DFT results

We ran DFT (r2SCAN) on In3Ag2Ba3 (space group C2/m) and found that its occupation n_5p per In atom is 2.7 and its centre of gravity of the occupied In 5p states with respect to the Fermi energy is -1.34 eV.